First-principles data

PBEsol predicts that the band of the antisymmetric Ge-Si stretch of Si bonded to two Cl and two Ge (one mode per cell) at the reacting site after the step SiCl2(g) → SiCl2* (at the two atoms of one dimer (bare Ge and bare Ge)) on otherwise H-passivated Si(001)-(2×1) surface (2.4 nm² cell) (remark: not checked against measurements; the product may have lower forms; rough, from few k-points) has a per-cell infrared absorption intensity summed over x and y in the surface plane of 3.1 km/mol.
r2SCAN+rVV10 gives the band of the symmetric Si-C stretch of CH3 bonded to Si (one mode per cell) at the reacting site after the step O-H* + SiMe3Cl → O-SiMe3* + HCl on hydroxylated m-HfO₂(-111) surface (OH coverage: 2.3 nm⁻² terminal, 2.3 nm⁻² bridging) (1.3 nm² cell) (remark: not checked against measurements; the product may have lower forms) an out-of-plane IR intensity per cell of 0.7 km/mol.
rev-vdW-DF2 gives the band of the rock of CH3 bonded to Si (the lower in wavenumber of 2 such; one mode per cell) at the reacting site after the step O-H* + SiMe2(NMe2)2 → O-SiMe2(NMe2)* + HNMe2 on hydroxylated (101) face of α-cristobalite SiO₂ with 4.9 OH nm⁻² present as single silanols (1.6 nm² cell) (remark: not checked against measurements; the product may have lower forms) an out-of-plane IR intensity per cell of 1.2 km/mol.
PBEsol gives the band of the antisymmetric N-H stretch of NH2 bonded to Si (one mode per cell) at the reacting site before the step N-HfCl3* + NH3 → N-HfCl2(NH2)* + HCl (earlier: HfCl4 binds at N-H and loses Cl as HCl) on (0001) face of beta-Si₃N₄ carrying 6.0 NH₂ sites and 6.0 NH sites per nm² (1.5 nm² cell) (remark: not checked against measurements; rough, from few k-points) a per-cell infrared absorption intensity summed over x and y in the surface plane of 31 km/mol.
HSE06-D3(BJ) predicts that the band of the symmetric C-H stretch of CH3 bonded to Si (3 modes per cell) at the reacting site after the step O-H* + SiMe3Cl → O-SiMe3* + HCl on hydroxyl-terminated α-Al₂O₃(0001) (15.3 μ-OH/nm²) (1.4 nm² cell) (remark: not checked against measurements; the product may have lower forms) has an out-of-plane IR intensity per cell of 8.5 km/mol.
PBEsol gives the band of the C-H stretch of CH3 bonded to N (the highest in wavenumber of 3 such; one mode per cell) at the reacting site after the step N-H* + Hf(NEtMe)4 → N-Hf(NEtMe)3* + HNEtMe on AlN(10-10) with NH₂ and H coadsorbed one per site on all first-layer Al and N atoms respectively (0.9 nm² cell) (remark: not checked against measurements; the product may have lower forms; rough, from few k-points) a per-cell infrared absorption intensity summed over x and y in the surface plane of 4.5 km/mol.
r2SCAN+rVV10 gives the band of the scissor of CH2 bonded to C and N (mixed with the antisymmetric deformation of CH3 bonded to C; 3 modes per cell) at the reacting site after the step Ge-H* + Hf(NEtMe)4 → Ge-Hf(NEtMe)3* + HNEtMe on Ge(100)-(2×1)-H phase with all dimers doubly occupied as H–Ge–Ge–H (1.3 nm² cell) (remark: not checked against measurements; this method's intensities are noisy on Si and Ge, and weak ones by twofold or more; the product may have lower forms) an out-of-plane IR intensity per cell of 0.5 km/mol.
rev-vdW-DF2 predicts that the band of the twist of CH2 bonded to C and S (mixed with the rock of CH3 bonded to C; one mode per cell) at the reacting site after the step EtSH → SEt* + H* (EtSH dissociates at a bond to H) on bare (110)-oriented Mo (1.1 nm² cell) (remark: not checked against measurements; the product may have lower forms) has an out-of-plane IR intensity per cell of 0.4 km/mol.